Computed values

a pair of neutral Mg and S atoms in vacuum (zero of energy at infinitely separated atoms, lowest electronic state obtained) was studied in scalar-relativistic PBE0 (remark: not checked against measurements), where its interaction energy (1.5 Å apart) equals 5.653 eV, its interaction energy (1.6 Å apart) equals 2.611 eV, its interaction energy (1.8 Å apart) equals -0.769 eV and its interaction energy (2 Å apart) equals -1.970 eV.